DFT results

| compound | space group | case | functional | remark | CBM depth below vacuum [eV] |
|---|---|---|---|---|---|
| CaP4 | P21/c | (010) surface, 12.9 Å film | vdW-DF3-opt2 | - | 3.88 |
| Mo2Se3Te | - | sheet | r2SCAN meta-GGA | doubtful | 4.24 |